Computed values

| Crystal | Symmetry | Functional | Volume [Å³/atom] |
|---|---|---|---|
| gallium aluminum selenide (GaAl2Se3) | C2/m | SevenNet-0+D3(BJ) (machine-learned potential) | 24 |
| sodium calcium thallium germanide (NaCaTlGe) | F-43m | PET-OMat-S (machine-learned potential) | 26 |